Y2O3 (Ia-3), bixbyite-type, [100] tensile loading, all other stress components relaxed; DFT-PBEsol (remark: not checked against measurements; the structure may change to another form before the highest stress; in r2SCAN an instability sets in before the peak); engineering tensile strain at the peak stress 22.2 %
CoAl (Pm-3m), in tension along [211], other stresses relaxed; DFT-r2SCAN (remark: not checked against measurements; run without spin, though a magnetic state lies lower at the highest stress); engineering tensile strain at the peak stress 17.5 %
HfB2 (P6/mmm), AlB2-type phase, stretched in the [10-10] direction under uniaxial stress conditions; DFT-r2SCAN (remark: not checked against measurements); engineering tensile strain at the peak stress 11.3 %
Ti2AlC (P63/mmc), MAX-phase structure, in tension along [0001], other stresses relaxed; RPBE (remark: not checked against measurements); engineering tensile strain at the peak stress 22.5 %
PtAl2 (Fm-3m), fluorite-type structure, in tension along [221], other stresses relaxed; RPBE (remark: not checked against measurements; in r2SCAN an instability sets in before the peak); engineering tensile strain at the peak stress 27.5 %
HfO2 (Pca21), polar orthorhombic, axes b < c < a, uniaxial tension along [010], other stresses relaxed; RPBE (remark: not checked against measurements); engineering tensile strain at the peak stress 12.5 %
Nb (Im-3m), [111] tensile deformation with full transverse and shear relaxation; DFT-r2SCAN (remark: not checked against measurements; in r2SCAN an instability sets in before the peak); engineering tensile strain at the peak stress 36.4 %
BeO (P63mc), B4 structure, tensile axis ∥ [2-1-10], uniaxial stress state; DFT-r2SCAN (remark: not checked against measurements; in r2SCAN an instability sets in before the peak); engineering tensile strain at the peak stress 27.5 %
NiGe (Pnma), MnP-type structure, axes b < a < c, in tension along [010], other stresses relaxed; DFT-PBEsol (remark: not checked against measurements); engineering tensile strain at the peak stress 15.9 %
CdS (F-43m), [100] tensile deformation with full transverse and shear relaxation; DFT-PBEsol (remark: not checked against measurements; in r2SCAN an instability sets in before the peak); engineering tensile strain at the peak stress 47.5 %
HfN (Fm-3m), [111] tensile deformation with full transverse and shear relaxation; RPBE (remark: not checked against measurements; in r2SCAN an instability sets in before the peak); engineering tensile strain at the peak stress 42.5 %
BAs (F-43m), [221] tensile deformation with full transverse and shear relaxation; DFT-PBEsol (remark: not checked against measurements); engineering tensile strain at the peak stress 17.5 %